Calculated properties

* gaseous [SnH2]2: PBE0-D3(BJ) closest Sn-H separation between the central atom and its ligands 1.775 angstrom, longest tin-hydrogen distance from centre to ligand 1.950 angstrom, IAO net atomic charge on the central tin atom 0.32 e, Bader charge of the central Sn atom 0.85 e, d(M···M), M = central atom 3.119 angstrom
* gaseous SnH3(NHMe): PBE0-D3(BJ) closest Sn-H separation between the central atom and its ligands 1.707 angstrom, longest tin-hydrogen distance from centre to ligand 1.720 angstrom, R(Sn-N), central atom-ligand 2.030 angstrom, IAO net atomic charge on the central tin atom 0.83 e, Bader charge of the central Sn atom 1.59 e